Q: What does r2SCAN give for a neutral oxygen vacancy (VO) in SnCuNd2O6 (P2_1/m, monoclinic) (remark: 4f moments left out)?
A: The change of the net moment by a vacancy is 0.00 μB.